Computed values

compound & symmetry & case & theory & remark & E$_{surf}$ [J m-2] & experiment \\
\hline
CaBe2P2 & P-3m1 & (11-20) surface, 9.3 Å film & MACE-MPA-0 (machine-learned potential) & - & 0.78 & - \\
Pd5Sn2 & Ibam & (010) surface, 12.5 Å film & HISS & doubtful: it includes the strain energy of another functional's geometry & 1.45 & - \\
(010)-oriented Ba$_{4}$SbBr$_{5}$ surface & C2/m & 9.8 Å thick layer & PBEsol+D3(BJ) & doubtful: it includes the strain energy of another functional's geometry & 0.51 & - \\
LuZnSn2 & P4/nmm & (100) surface, 8.5 Å film & DFT-LDA & doubtful: it includes the strain energy of another functional's geometry & 1.08 & - \\
(110)-oriented MoNi$_{2}$Al surface & P4/mmm & 5.7 Å thick layer & GGA-PBEsol & - & 2.43 & - \\
InSeO3F & P-1, No. 2 & (0 0 1) surface, film 6.5 angstroms in thickness & GGA-PBEsol & - & 0.27 & - \\
(010)-oriented Sc$_{2}$HfPd$_{3}$Ge$_{3}$ surface & Amm2 & 17.4 Å thick layer & PET-OMat-S (machine-learned potential) & - & 1.52 & - \\
HfWTi2O8 & Cmmm & (100) surface, 9.9 Å film & r2SCAN meta-GGA & - & 1.15 & - \\
(11$\bar{2}$0)-oriented KIrS$_{2}$ surface & R$\bar{3}$m & 3.7 Å thick layer & GGA-PBEsol & - & 0.74 & - \\
(110)-oriented MgYCu$_{2}$ surface & Fm$\bar{3}$m & 9.3 Å thick layer & r2SCAN meta-GGA & - & 1.13 & - \\
Zr3NO & R-3 & (0001) surface, 15.6 Å film & MACE-MPA-0 (machine-learned potential) & - & 1.44 & - \\
(100)-oriented TiRh$_{5}$Zn$_{2}$ surface & I4/mmm & 9.8 Å thick layer & DFT-LDA & doubtful: it includes the strain energy of another functional's geometry & 2.74 & - \\
(010)-oriented ordered Ga$_{0.5}$Al$_{0.5}$As$_{0.25}$Sb$_{0.75}$ surface & Cm & 4.3 Å thick layer & GGA-PBEsol & - & 0.52 & - \\
In2CrTeO8 & Cmmm & (010) surface, 6.9 Å film & GGA-PBEsol & - & 0.47 & - \\
(100)-oriented ZrPt$_{2}$Si$_{2}$ surface & P4/nmm & 3.9 Å thick layer & optPBE-vdW & doubtful: it includes the strain energy of another functional's geometry & 1.60 & - \\
(010)-oriented NiAgIn$_{2}$ surface & Imm2 & 10.8 Å thick layer & r2SCAN meta-GGA & doubtful: the cell's symmetry or starting geometry may have kept it from a lower structure & 1.02 & - \\
(11$\bar{2}$0)-oriented CsHgTlCl$_{6}$ surface & P312 & 13.7 Å thick layer & GGA-PBEsol & - & 0.09 & - \\
Sc4Rh2CoPd & R-3m & (10-10) surface, 3.9 Å film & GGA-PBEsol & - & 1.80 & - \\
Sn2Se3 & Pnma & (001) surface, 14.3 Å film & HSE06 hybrid DFT & doubtful: it includes the strain energy of another functional's geometry & 0.04 & - \\
(100)-oriented Ir$_{3}$CuZn$_{4}$ surface & I4/mmm & 10.5 Å thick layer & r2SCAN meta-GGA & - & 1.81 & - \\
(11$\bar{2}$0)-oriented ZrAuCu surface & P$\bar{6}$m2 & 11.2 Å thick layer & r2SCAN meta-GGA & - & 1.95 & - \\
Bi3PS3 & P21/m & (010) surface, 8.1 Å film & HSE06 hybrid DFT & doubtful: it includes the strain energy of another functional's geometry & 0.22 & - \\
BiAlTe3 & P21/m & (110) surface, 11.1 Å film & r2SCAN meta-GGA & - & 0.20 & - \\
Mg2Pd2In3 & C2/m & (110) surface, 7.8 Å film & r²SCAN+SOC & doubtful: it includes the strain energy of another functional's geometry & 0.81 & - \\
(11$\bar{2}$0)-oriented BaBi$_{2}$O$_{6}$ surface & P$\bar{3}$1m & 8.4 Å thick layer & HSE06 hybrid DFT & - & 0.89 & - \\
TaMoN & P4/nmm & (110) surface, 6.5 Å film & r2SCAN meta-GGA & - & 2.59 & - \\
(10$\bar{1}$1)-oriented gold surface & - & 12.1 Å thick layer & GGA-PBEsol & - & 1.01 & Au (Fm-3m): mean surface energy = 1.4 J/m² (solid-vapor) \\
(110)-oriented NaCuC$_{2}$ surface & P4/mmm & 7.9 Å thick layer & GGA-PBEsol & - & 0.19 & - \\
(010)-oriented barytocalcite Ba$_{0.5}$Ca$_{0.5}$CO$_{3}$ surface & - & 7.8 Å thick layer & MACE-MPA-0 (machine-learned potential) & - & 0.85 & - \\
(100)-oriented In$_{5}$GaSb$_{6}$ surface & C2 & 6.8 Å thick layer & GGA-PBEsol & - & 0.48 & - \\
BaAl2Sn2 & I4/mmm & (100) surface, 9.3 Å film & GGA-PBEsol & - & 0.60 & - \\
Cs2TlMnCl6 & Fm-3m & (110) surface, 11.2 Å film & r²SCAN+rVV10 & doubtful: it includes the strain energy of another functional's geometry & 0.27 & - \\